At the HSE06 on r2SCAN geometries level, Sb-doped ZnTe (F-43m, 6.25% of Te sites substituted, 1.1×10²¹ cm⁻³) (without spin-orbit coupling, r2SCAN+rVV10 cell size and shape kept as before doping, periodically spaced neutral dopants) (remark: not checked against measurements) shows a number of free holes per dopant of 1 and a calculated band gap of the undoped host of 2.283 eV.
At the r2SCAN level, an In atom (bonded to 4 O; to 5 O without the defect; 2.19 Å from the defect) at an O vacancy with one H 3.8 Å away (charge -1; as H on metal; the missing O was bonded to 3 In; the metals nearest to the vacant site are In at 1.8 Å, In at 1.9 Å, In at 2.2 Å, In at 3.5 Å and In at 3.5 Å) in In₂O₃ (amorphous) (remark: such values missed their lab check, which had only other elements; a learned potential made the glass; it may ionize in a larger cell; metals trap two of the electrons, and in HSE06 such forms are almost never as stable as charge +1) shows a quadrupole coupling C_Q of ¹¹⁵In of -369 MHz and a field-gradient asymmetry η of 0.68.